Simulation summary

compound	space group	case	theory	remark	⁹¹Zr anisotropic hyperfine coupling constant b (A∥ = a + 2b) [MHz]
monoclinic ZrO2	P2_1/c, #14	zirconium-site lanthanum, charge 0, spin 1/2, about C1 symmetry, nucleus: Zr with 7 O at 2.06 to 2.26 Å, 6.83 Å from the atom with the most spin	HSE	a lower, rearranged state exists; the isotropic part lacks core polarization	-0.30
HfZrO4	Pc	interstitial N, polar orthorhombic phase, Hf and Zr in alternate (001) planes, charge 0, spin 1/2, about C1 symmetry, nucleus: Zr with 7 O at 2.03 to 2.27 Å, 4.58 Å from the atom with the most spin	DD-PBE0 on HSE06 geometries	the isotropic part lacks core polarization	-0.67